## Pt5P2 [C2/c]
r²SCAN results
volume: 15.5 Å³/atom